Simulation summary

* trigonal HgCd$_2$SeTe$_2$(11-20) surface (P3m1, no. 156), d$_{slab}$ = 4.5 Å: DFT (PBEsol) E$_{surf}$ 0.19 J/m²